compound & symmetry & functional & result & lab value \\
\hline
TiS & R-3m & GGA-PBE & density 4.35 g/cm³; energy above competing phases 137 meV/atom; cohesive energy 5.52 eV/atom; states at Fermi level 0.86 per eV per atom & TiS (P63/mmc): density 4.57 g/cm³ (x-ray) \\
Re$_3$S$_2$Br$_5$ & I-4 & GGA-PBE & density 4.42 g/cm³; energy above competing phases 4 meV/atom; cohesive energy 4.12 eV/atom & - \\
trirutile-type NiTa$_2$O$_6$ & - & r2SCAN meta-GGA & density 8.45 g/cm³; energy above competing phases -32 meV/atom; cohesive energy 6.87 eV/atom & - \\
KGaSi2O6 & C2 & r2SCAN meta-GGA & density 2.82 g/cm³; cohesive energy 5.64 eV/atom & - \\
L21 Co$_2$VAl & - & r2SCAN meta-GGA & density 6.95 g/cm³; energy above competing phases -94 meV/atom; cohesive energy 4.87 eV/atom; states at Fermi level 0.28 per eV per atom & - \\
C15 ScAl$_2$ & - & GGA-PBE & density 3.01 g/cm³; cohesive energy 4.15 eV/atom; states at Fermi level 0.64 per eV per atom & density 3.017 g/cm³ (X-ray density) \\
K$_2$Cu$_3$O$_6$ & C2/m & r2SCAN meta-GGA & density 3.61 g/cm³; energy above competing phases 58 meV/atom; cohesive energy 3.70 eV/atom; states at Fermi level 0.41 per eV per atom & - \\
K$_2$NiIO$_6$ & P1 & r²SCAN+U & density 4.17 g/cm³; energy above competing phases 32 meV/atom & - \\
Rb$_2$ZnSiO$_4$ & Pc & GGA-PBE & density 4.20 g/cm³; energy above competing phases -1 meV/atom; cohesive energy 4.53 eV/atom & - \\
BaReO$_3$ & C2/m & r2SCAN meta-GGA & density 7.19 g/cm³; energy above competing phases -15 meV/atom; cohesive energy 5.98 eV/atom & - \\
ZrPtCuIn & F-43m & r2SCAN meta-GGA & density 11.19 g/cm³; energy above competing phases 34 meV/atom; cohesive energy 5.08 eV/atom; states at Fermi level 0.34 per eV per atom & - \\
CoOsBe$_4$ & P321 & r2SCAN meta-GGA & density 7.95 g/cm³; energy above competing phases 321 meV/atom; cohesive energy 4.63 eV/atom; states at Fermi level 0.30 per eV per atom & - \\
MnTi$_6$TeO$_{16}$ & Fmmm & r²SCAN+U & density 4.68 g/cm³; energy above competing phases 22 meV/atom & - \\
CF-type CaAl$_2$O$_4$ & - & r2SCAN meta-GGA & density 3.99 g/cm³; cohesive energy 6.24 eV/atom & CaAl2O4 (orthorhombic): density 2.98 g/cm³ (single crystal) \\
BaV$_2$Sb$_2$ & I4/mmm & r²SCAN+rVV10 & density 5.83 g/cm³; energy above competing phases 139 meV/atom; cohesive energy 4.07 eV/atom; states at Fermi level 0.44 per eV per atom & - \\
Ti$_3$IrC$_2$ & P6$_3$/mmc & r2SCAN meta-GGA & density 8.39 g/cm³; energy above competing phases 71 meV/atom; cohesive energy 6.97 eV/atom; states at Fermi level 0.37 per eV per atom & - \\